Calculated properties

We ran r²SCAN on monoclinic Zn2GeSiN4 [P2_1, no. 4] (temperature: 1000) and found that its lattice thermal conductivity along c at 1000 K by the Boltzmann equation in r2SCAN is 10.89 W/(m K).